## ThCu2Si2 (I4/mmm)
r²SCAN results
shear modulus: 79 GPa
E-modulus: 199 GPa